2H-MoSe2, W substitutional on Mo, in the growth environment that most promotes this defect by r2SCAN+rVV10 with HSE06 band edges (remark: further charges may be stable; The perfect crystal gains by a distortion that a defect or a carrier set off in another calculation, so it is probably unstable at 0 K, and these numbers are for the undistorted form) => ΔH_f (E_F = E_VBM + E_g/2) 0.05 eV
Pb2ZrTiO6 [R3m, No. 160], O vacancy, 9b position, fractional coordinates 0.17, 0.83, 0.29, optimal growth conditions for forming the defect by r2SCAN with HSE06 band edges (remark: further charges may be stable) => ΔH_f (E_F = E_VBM + E_g/2) 1.00 eV
Ca3SeS2 [P-3m1, No. 164], S on the Se site, in the growth environment that most promotes this defect by r2SCAN with HSE06 band edges => ΔH_f (E_F = E_VBM + E_g/2) -0.05 eV
Ag3BiCd2O6 [C2/m, No. 12], Bi on the Cd site, in equilibrium with the competing phases the host would decompose into by r2SCAN with HSE06 band edges (remark: further charges may be stable; Its formation energy is below zero at every Fermi level, so either the crystal takes up this defect in bulk, or a competing phase that would limit it isn't listed) => ΔH_f (E_F = E_VBM + E_g/2) -0.49 eV
Cu6SnWSe8 [F-43m, No. 216], Cu vacancy, in the growth environment that most promotes this defect by r2SCAN with HSE06 band edges => ΔH_f (E_F = E_VBM + E_g/2) 0.42 eV
wurtzite BeSe [P6_3mc, No. 186], Mg substitutional on Be, in the growth environment that most promotes this defect by r2SCAN with HSE06 band edges => ΔH_f (E_F = E_VBM + E_g/2) 0.67 eV
X2-Y2SiO5 [C2/c], N on O's site, site 8f at 0.09 0.5 0.14, in the growth that favours it most by r2SCAN with HSE06 band edges => ΔH_f (E_F = E_VBM + E_g/2) 1.60 eV
MgHg3Se4 [P-43m, No. 215], Hg on the Mg site, in the growth environment that most promotes this defect by r2SCAN+rVV10 with HSE06 band edges => ΔH_f (E_F = E_VBM + E_g/2) -0.07 eV